When CaCoO<sub>2</sub> [P4/mmm] (+2% uniaxial strain along [100]) is calculated with PET-OMat-S (machine-learned potential), the volume is 12.4 A^3/atom.